SevenNet-l3i5 (machine-learned potential) predicts that Sc₂HfPt₃ (space group No. 71) has a lowest zone-center optical phonon frequency (negative if imaginary) of 45.05 cm⁻¹.
DFT-HSE06 gives ordered Zn₀.₂Cd₀.₈S₀.₄Se₀.₆ (space group No. 160) (-2% biaxial strain parallel to (0001)) a lowest zone-center optical phonon frequency (negative if imaginary) of 26.19 cm⁻¹.
DFT-r2SCAN gives Zn2InNO2 (space group Cmc21) a lowest zone-center optical phonon frequency (negative if imaginary) of 89.33 cm⁻¹, a direction-averaged lattice contribution to the thermal conductivity at 300 K of 23.30 W/(m K) and a direction-averaged lattice contribution to the thermal conductivity at 300 K with every element isotopically pure of 24.42 W/(m K).
PET-OMAD-S (machine-learned potential) gives YAlN₂ (space group No. 156) a lowest zone-center optical phonon frequency (negative if imaginary) of 158.0 cm⁻¹, a direction-averaged lattice contribution to the thermal conductivity at 300 K of 17.99 W/(m K), an in-plane (⊥ c) lattice thermal conductivity at 300 K of 19.29 W/(m K), a lattice thermal conductivity κL along c at 300 K of 15.40 W/(m K) and a direction-averaged lattice contribution to the thermal conductivity at 300 K with every element isotopically pure of 18.00 W/(m K).
DFT-PBEsol gives TiVGe (space group P-62m) a lowest zone-center optical phonon frequency (negative if imaginary) of 122.9 cm⁻¹.
r2SCAN+D3(BJ) gives TiSeTe (space group P63mc) a lowest zone-center optical phonon frequency (negative if imaginary) of 16.79 cm⁻¹.
Hartree-Fock predicts that ordered Rb₀.₅K₂.₅P (space group No. 156) (-0.75% biaxial strain parallel to (0001)) has a lowest zone-center optical phonon frequency (negative if imaginary) of 50.90 cm⁻¹.
PET-OMat-S (machine-learned potential) gives ordered In₀.₆Ga₀.₄N (space group No. 160) a lowest zone-center optical phonon frequency (negative if imaginary) of 57.69 cm⁻¹, a direction-averaged lattice contribution to the thermal conductivity at 300 K of 47.00 W/(m K), an in-plane (⊥ c) lattice thermal conductivity at 300 K of 53.54 W/(m K) and a direction-averaged lattice contribution to the thermal conductivity at 300 K with every element isotopically pure of 48.37 W/(m K).
PET-MAD-S 1.6 (machine-learned potential) gives HfFeIrIn (space group No. 216) (+2.4% biaxial strain parallel to (110)) a lowest zone-center optical phonon frequency (negative if imaginary) of 145.9 cm⁻¹.
PET-OMat-S (machine-learned potential) predicts that CrCo₃ (space group No. 221) has a lowest zone-center optical phonon frequency (negative if imaginary) of 188.9 cm⁻¹.
DFT-r2SCAN predicts that Al₅As₃O₃ (space group No. 25) has a lowest zone-center optical phonon frequency (negative if imaginary) of 73.03 cm⁻¹.
PET-OMat-S (machine-learned potential) predicts that Lu₂Rh₂Sb (space group No. 71) has a lowest zone-center optical phonon frequency (negative if imaginary) of 73.13 cm⁻¹.
vdW-DF-cx gives ZnMg₂ (space group No. 140) a lowest zone-center optical phonon frequency (negative if imaginary) of 120.4 cm⁻¹.
DFT-HSE06 predicts that ordered Si₀.₅Ge₀.₁₂₅Sn₀.₃₇₅ (space group No. 35) has a lowest zone-center optical phonon frequency (negative if imaginary) of 63.38 cm⁻¹.
PET-OMat-S (machine-learned potential) predicts that TaMn₄Os (space group No. 216) has a lowest zone-center optical phonon frequency (negative if imaginary) of 96.14 cm⁻¹.
MACE-MPA-0 (machine-learned potential) predicts that Cu₂CdSnSeTe₃ (space group No. 8) (ε = +3% along [010], all other strain components zero) has a lowest zone-center optical phonon frequency (negative if imaginary) of 46.88 cm⁻¹.